{"formula": "Ti3Ni4", "sg": "R-3", "case": "Rh substituting for Ni (14-fold site), 1 in 16", "xc": "SevenNet-0 (machine-learned potential)", "substitutional energy [eV]": -0.7}
{"formula": "YPd5Al", "sg": "P4/mmm", "case": "Ag substituting for Pd (12-fold site), 1 in 20", "xc": "r²SCAN", "substitutional energy [eV]": 0.5}
{"formula": "SrRu2SiP", "sg": "I4mm", "case": "cobalt incorporated on the ruthenium sublattice, 1 in 10", "xc": "vdW-DF2", "remark": "doubtful: it includes the strain energy of another functional's geometry", "substitutional energy [eV]": 0.3}
{"formula": "lutetium(III) telluride (Lu2Te3)", "sg": "R-3", "case": "scandium incorporated on the lutetium sublattice (site 2 of 3), 1 in 12", "xc": "r2SCAN+D3(BJ)-ATM", "substitutional energy [eV]": 0.3}
{"formula": "Ti4CP2N", "sg": "P-3m1", "case": "antimony incorporated on the phosphorus sublattice, 1 in 8", "xc": "HSE06", "substitutional energy [eV]": 2.4}
{"formula": "phi-AgIn2", "sg": "I4/mcm", "case": "As substituting for In, 1 in 16", "xc": "HSE06", "substitutional energy [eV]": 0.4}
{"formula": "ordered SrHf0.5Ti0.5O3", "sg": "C2/m", "case": "tin incorporated on the titanium sublattice, 1 in 4", "xc": "r²SCAN", "substitutional energy [eV]": 4.7}
{"formula": "Y4Au3Zn", "sg": "P4/mmm", "case": "tin incorporated on the zinc sublattice, 1 in 4", "xc": "HSE06", "substitutional energy [eV]": -0.7}
{"formula": "FeAl2", "sg": "Fddd", "case": "rhodium incorporated on the iron sublattice, 1 in 16", "xc": "LDA", "remark": "doubtful: it includes the strain energy of another functional's geometry", "substitutional energy [eV]": 0.0}
{"formula": "chalcopyrite-type zinc tin phosphide", "case": "silicon incorporated on the zinc sublattice, 1 in 8", "xc": "r²SCAN", "substitutional energy [eV]": 2.1}
{"formula": "PtNiCu2", "sg": "I4/mmm", "case": "cobalt incorporated on the nickel sublattice, 1 in 8", "xc": "BEEF-vdW", "remark": "doubtful: it includes the strain energy of another functional's geometry", "substitutional energy [eV]": 0.3}
{"formula": "4H-silicon carbide", "case": "manganese incorporated on the silicon sublattice (site 2 of 2), 1 in 16", "xc": "PBEsol", "substitutional energy [eV]": 3.1}
{"formula": "Nb4Mo3Rh", "sg": "Pmmm", "case": "scandium incorporated on the niobium sublattice (next to 4 Mo and 4 Rh), 1 in 16", "xc": "r2SCAN+SOC", "remark": "doubtful: it includes the strain energy of another functional's geometry", "substitutional energy [eV]": -0.3}
{"formula": "Nb6WIr", "sg": "Amm2", "case": "Sn substituting for Nb (site 1 of 4), 1 in 24", "xc": "PET-OMat-S (machine-learned potential)", "substitutional energy [eV]": 0.5}
{"formula": "Hf3N2O3", "sg": "Cmc2_1", "case": "sulfur incorporated on the nitrogen sublattice (3-fold site), 1 in 8", "xc": "PET-OMat-S (machine-learned potential)", "substitutional energy [eV]": 1.0}
{"formula": "NbRu2Al", "sg": "Fm-3m", "case": "Mo substituting for Ru, 1 in 16", "xc": "SevenNet-l3i5 (machine-learned potential)", "substitutional energy [eV]": 1.3}
{"formula": "Pb3Sn2HgTe6", "sg": "Pm", "case": "As substituting for Te (next to 5 Pb and 1 Sn), 1 in 12", "xc": "PBEsol", "substitutional energy [eV]": 0.9}
{"formula": "Sn3GeSSe7", "sg": "P3m1", "case": "Br substituting for Se (site 6 of 7), 1 in 21", "xc": "HSE06+D3(BJ)", "remark": "doubtful: it includes the strain energy of another functional's geometry", "substitutional energy [eV]": -0.2}
{"formula": "Ba4PoI4", "sg": "C2/m", "case": "tellurium incorporated on the iodine sublattice (5-fold site), 1 in 12", "xc": "PET-MAD-S 1.6 (machine-learned potential)", "substitutional energy [eV]": -1.1}
{"formula": "MgZn2Te3", "sg": "P21", "case": "Cd substituting for Zn (site 1 of 2), 1 in 8", "xc": "LDA", "remark": "doubtful: it includes the strain energy of another functional's geometry", "substitutional energy [eV]": 0.1}
{"formula": "Pt3Ni", "sg": "Pmmm", "case": "copper incorporated on the nickel sublattice, 1 in 8", "xc": "BEEF-vdW", "remark": "doubtful: it includes the strain energy of another functional's geometry", "substitutional energy [eV]": -0.1}
{"formula": "germanium (Ge)", "sg": "P-3m1", "case": "substitutional chromium impurity, 1 in 36", "xc": "HSE06", "remark": "doubtful", "substitutional energy [eV]": 2.1}
{"formula": "Sc8GeAs5", "sg": "I-4", "case": "niobium incorporated on the scandium sublattice (site 2 of 2), 1 in 16", "xc": "r²SCAN", "substitutional energy [eV]": 1.2}
{"formula": "CsAgCl3", "sg": "I4/mmm", "case": "Rb substituting for Cs, 1 in 6", "xc": "HSE06", "substitutional energy [eV]": 0.2}